First-principles data

* W (Im-3m), +2.25% uniaxial strain along [110]: r²SCAN (remark: doubtful) E(ε) − E(0) 8.532 meV atom⁻¹